{"compound": "C11H18BNO5", "space_group": "P21", "method": "r²SCAN+rVV10", "electric field gradient V_zz at B [×10²¹ V/m²]": 3.04, "asymmetry parameter η of the B EFG tensor": 0.43, "abs(C_Q) for B [MHz]": 2.98, "maximum boron nuclear quadrupole resonance (NQR) frequency [MHz]": 1.54, "electric field gradient V_zz at N [×10²¹ V/m²]": 2.55, "asymmetry parameter η of the N EFG tensor": 0.92}